First-principles data

monoclinic hafnium oxide, Sr_Hf-Ta_Hf, charge 0, spin 1/2, about C1 symmetry, nucleus: Hf with 7 O at 2.03 to 2.23 Å, 3.09 Å from the atom with the most spin | HSE06 (remark: the isotropic part lacks core polarization) | principal ¹⁷⁷Hf hyperfine value (smallest in size) -6.73 MHz | principal ¹⁷⁷Hf hyperfine value (middle in size) -6.83 MHz | principal ¹⁷⁷Hf hyperfine value (largest in size) -7.76 MHz
HfZrO4 (HZO) (space group Pc), Sc_Hf-V_O, polar orthorhombic phase, Hf and Zr in alternate (001) planes, charge +2, spin 1/2, on the O site with 2 Hf and 1 Zr at a mean 2.11 Å, about C1 symmetry, nucleus: Hf with 7 O at 2.06 to 2.26 Å, 3.16 Å from the atom with the most spin | HSE06 (remark: the isotropic part lacks core polarization) | principal ¹⁷⁷Hf hyperfine value (smallest in size) -1.29 MHz | principal ¹⁷⁷Hf hyperfine value (middle in size) -1.89 MHz | principal ¹⁷⁷Hf hyperfine value (largest in size) -1.92 MHz